First-principles data

crystal	system	functional	remark	log10 of the site-normalised net rate (s⁻¹) at 150 °C, parallel reactions not considered	log10 of the site-normalised net rate (s⁻¹) at 250 °C, parallel reactions not considered	log10 of the site-normalised net rate (s⁻¹) at 350 °C, parallel reactions not considered
methylated amorphous SiO2 as a model for SiOCH, with 2.8 Si–CH3 nm⁻² and 1.4 OH nm⁻²	reaction O-H* + SiH2(NEt2)2 → O-SiH2(NEt2)* + HNEt2 (SiH2(NEt2)2 = bis(diethylamino)silane) at a full inhibitor layer of (dimethylamino)trimethylsilane (bound by SiMe3(NMe2) + H* → SiC3H9* + C2H7N; 0.7 per nm²), 1.45 nm² periodic slab, gas held at 10 Pa	transition-state theory on optB88-vdW//r2SCAN+rVV10	not checked against measurements; a higher saddle may lie on the way; an unconfirmed saddle; one patch of a glass that a learned potential made; the by-product is still bonded; the slab may have a lower form; with estimated vibrations	-3.9	-3.8	-3.7